With HSE06 hybrid DFT, we obtain for AcGaO$_3$ (space group No. 221) a net spin moment of 0.0 μB per atom.
Calculations on Pd6S (space group P-31c) with r2SCAN meta-GGA yield a net spin moment of 0.0 μB per atom.
With r2SCAN meta-GGA, we obtain for MoGa2 (space group P6222) a net spin moment of 0.0 μB per atom.
Calculations on Y$_3$Ni$_3$Si (space group No. 63) with r2SCAN meta-GGA yield a net spin moment of 0.0 μB per atom.
With r2SCANh, we obtain for Sr16Ge7O28(PO4) (space group P1) a net spin moment of 0.0 μB per atom.
With r2SCAN+rVV10, we obtain for Na$_5$Zr$_2$F$_{13}$ (space group No. 12) a net spin moment of 0.0 μB per atom.
With r2SCAN meta-GGA, we obtain for FePd$_{23}$Sb$_{12}$Te$_{12}$ (space group No. 146) (remark: the magnetic order is undecided) a net spin moment of 0.0 μB per atom.
With r2SCAN meta-GGA, we obtain for ZrNiAu (space group No. 107) a net spin moment of 0.0 μB per atom.
Calculations on Hf$_3$ZrN$_2$ (space group No. 6) with r2SCAN meta-GGA yield a net spin moment of 0.0 μB per atom.
With HSE06 hybrid DFT, we obtain for GaTiTaO$_6$ (space group No. 102) a net spin moment of 0.0 μB per atom.
With r2SCAN meta-GGA, we obtain for MgCd$_2$Se$_2$S (space group No. 36) a net spin moment of 0.0 μB per atom.
With r2SCAN meta-GGA, we obtain for TaAs (space group I41md) a net spin moment of 0.0 μB per atom.